First-principles data

Mo3Si (#223), Cr3Si-type phase, under pure shear stress on (001) along [010]; r²SCAN; distance between the Mo-Si neighbours that the load stretches most (at 17.5% shear strain) 2.996 Å; distance between the Mo-Si neighbours that the load stretches most (at 21% shear strain) 3.068 Å; distance between the Mo-Si neighbours that the load stretches most (at 24.5% shear strain) 3.144 Å; distance between the Mo-Si neighbours that the load stretches most (at 28% shear strain) 3.220 Å